1. ScSi2TaO8 in I-4m2, no. 119, neutral vacancy on the O sublattice (site 2 of 2), 36 atoms per supercell, pure elements as reference: LDA (remark: doubtful: it includes the strain energy of another functional's geometry) E_form 5.9 eV
2. ordered Mg0.5Zn0.5Se(11-20) surface in P3m1, no. 156, 6.2 Å thick layer: r²SCAN+D4 computed lowest direct band-gap energy E_dir 3.054 eV
3. β-Ge3N4(0001) surface, 6.2 Å thick layer: HSE06+D3(BJ) computed VBM–CBM gap 2.2 eV
4. cubic K3Sb in Fm-3m, (110) surface, 17.4 Å film: LAK ionisation energy 2.8 eV; vs measured: K3Sb (phase not stated): ionisation energy = 2.6 eV (film, photoelectric threshold energy, photoemission threshold)